Computed values

| crystal | symmetry | case | theory | remark | conduction band minimum below the vacuum level [eV] | measured |
|---|---|---|---|---|---|---|
| (010) Zn4CaSrP4 surface | C2/m, no. 12 | 8.0 Å thin film | HSE06@PBE | - | 2.46 | - |
| (11-20) Zn3CdO4 surface | P3m1, no. 156 | 6.6 Å thin film | PBE+D3(BJ) | - | 4.78 | - |
| In2AlSbAs2 | P3m1 | (11-20) surface, 8.7 Å film | r²SCAN | - | 3.89 | - |
| BiSbSe2Te | - | sheet | GGA-PBE | - | 4.67 | - |
| GaTlSeTe | P3m1, no. 156 | free-standing 2D crystal, 2-layer | DFT-LDA | doubtful | 5.33 | - |
| rock-salt PbTe | Fm-3m | (001) surface, 12.9 Å film | LAK | doubtful: the k-points may have missed a band edge, or a crossing of bands | 3.10 | PbTe (cubic, Fm-3m): electron affinity 4.6 eV (298 K) |
| (010) YLaO3 surface | P21/m, no. 11 | 3.8 Å thin film | GGA-PBEsol | - | 1.45 | - |
| (100) FeMgF4 surface | Cmmm, no. 65 | 6.7 Å thin film | GGA-PBEsol | - | 5.38 | - |
| (010) TaLuO4 surface | Pc, no. 7 | 15.1 Å thin film | r²SCAN | - | 3.47 | - |
| (001) CaC2-type BaO2 surface | - | 16.9 Å thin film | r²SCAN | - | 1.83 | - |
| CsNaF2 | R-3m | (11-20) surface, 7.6 Å film | GGA-PBE | - | 0.95 | - |
| (010) AlAuAsBr surface | Cc, no. 9 | 18.2 Å thin film | GGA-PBE | - | 3.58 | - |
| (100) TiO2-II surface | - | 6.8 Å thin film | GGA-PBE | - | 5.25 | TiO2 (phase not stated): electron affinity 3.9 eV |
| SrSnP | - | (001) film, about 9 Å thick (on the ordered crystal's own axes), with In for the outermost Sn | HSEsol | - | 4.46 | - |
| (11-20) GaAgCs2Cl6 surface | P-3m1, no. 164 | 11.1 Å thin film | GGA-PBE | - | 3.41 | - |
| wurtzite AlN | P63mc | (10-10) surface, 13.5 Å film | LAK | - | 2.73 | AlN (P63mc): electron affinity 1.9 eV |
| PtSnSe4 | C2/m, no. 12 | free-standing 2D crystal, 2-layer | PBE+D3(BJ) | - | 4.77 | - |
| SnSSe | P21/m, no. 11 | free-standing 2D crystal, 1L | PBEsol+D3(BJ) | - | 5.13 | - |
| (0001) β-Ge3N4 surface | P63/m, no. 176 | 7.7 Å thin film | PBE+D3 | - | 5.26 | - |
| InCu3O2 | R-3m | (0001) surface, 13.0 Å film | PBE+U | - | 3.73 | - |
| Zr3HfSe8 | P-3m1, no. 164 | free-standing 2D crystal, 1L | PBE+D3(BJ) | - | 5.13 | - |
| (11-20) CdMgAsCl surface | P3m1, no. 156 | 6.6 Å thin film | GGA-PBEsol | - | 4.45 | - |
| (11-20) GaLiS2 surface | P3m1, no. 156 | 11.4 Å thin film | GGA-PBEsol | - | 4.28 | - |
| AlSb | F-43m | (110) surface, 6.5 Å film | r²SCAN | - | 4.87 | electron affinity 3.65 eV (single crystal, (110) face, photoelectric threshold minus gap) |